DFT results

## LaBiAl2O6 [R3, no. 146], lead-for-bismuth substitution (Pb_Bi), 1 out of 4
SOGGA11-X results
calculated largest energy gap near the Fermi level: 3.310 eV
calculated energy separation between the highest filled and lowest empty states: 2.577 eV
net spin magnetization integrated over the cell: 1 Bohr magnetons
largest local magnetic moment (spin contribution): 0.287 Bohr magnetons

## Ta4WMo [P4/mmm, no. 123]
DFT-PBEsol results
compression modulus: 233 GPa

## InGaSeTe [P3m1, no. 156], 2D sheet, layer count 3
r2SCAN+D3(BJ) results
remark: doubtful
CBM depth below vacuum: 5.14 eV

## Cd2MgHg3Zn2S8 [C2, no. 5]
DFT-r2SCAN results
calculated E_gap: 1.17 eV

## Ba2Ag3ZnAl4 [P-4m2, no. 115], neutral zinc antisite on the aluminum site (Zn_Al) (site 2 of 3), 40-atom supercell, referenced to the pure elements
DFT-PBEsol results
formation energy E_f: 0.25 eV

## Nb8AsP7 [Amm2, no. 38], selenium-for-phosphorus substitution (Se_P) (site 4 of 5), 1 out of 14
DFT-r2SCAN results
substitutional energy: 0.53 eV

## (100)-oriented HfPdCuSi2 surface [I-4m2, no. 119], slab thickness = 3.8 Å
DFT-PBEsol results
electron work function: 4.39 eV

## (010)-oriented Mg3S2Se surface [Cc, no. 9], slab thickness = 6.1 Å
PET-MAD-S 1.6+D3(BJ) (machine-learned potential) results
surface energy: 0.77 J m-2

## (11-20)-oriented MgLa2SnO6 surface [R-3, no. 148], slab thickness = 11.4 Å
optB88-vdW results
VBM depth below vacuum: 6.07 eV

## AgCuHgSiS4 [I-4], (100) surface, 5.5 Å film
DFT-r2SCAN results
surface energy: 0.55 J m-2

## (11-20)-oriented CsTlZn2Sb2 surface [P-3m1, no. 164], slab thickness = 6.8 Å
DFT-PBEsol results
CBM depth below vacuum: 3.20 eV

## Fe3PbGe2 [P6/mmm, no. 191]
PET-OMat-S (machine-learned potential) results
Hill shear modulus: 62.18 GPa
E_VRH: 157.2 GPa
C11: 198.6 GPa
C12: 98.34 GPa
C13: 36.82 GPa
C33: 260.3 GPa